Simulation summary

When InScSe3 in R3m, rhombohedral is calculated with r2SCAN+rVV10, the volume is 26.4 Å³/atom.